Computed values

Within optB88-vdW, a (001)-oriented surface of Hf2PtGa2 (space group C2/m, No. 12) (8.6 Å slab) is found to have a calculated electronic band gap of 0.00 eV. Ti3Nb2W2N7 (space group P3m1) was studied in vdW-DF3-opt2 (remark: doubtful: it includes the strain energy of another functional's geometry), where its heat of formation equals -1.32 eV atom⁻¹.